Task: estimate the DFT (r2SCAN) result for monoclinic Ca4RhAu intermetallic in C2/c, #15.
Answer: interband part of Im ε(ω) at a photon energy of 0.5 eV 60, interband part of Im ε(ω) at a photon energy of 0.75 eV 41, interband part of Im ε(ω) at a photon energy of 1 eV 30, interband part of Im ε(ω) at a photon energy of 1.25 eV 25, interband part of Im ε(ω) at a photon energy of 1.5 eV 19 and interband part of Im ε(ω) at a photon energy of 2 eV 10

Q: What does DFT (r2SCAN) give for CaY2Ni9 in R-3m?
A: The closest Ni–Ni contact distance is 2.41 Å, the first-neighbor distance r(Y–Ni) is 2.82 Å and the first-neighbor distance r(Ca–Ni) is 2.86 Å.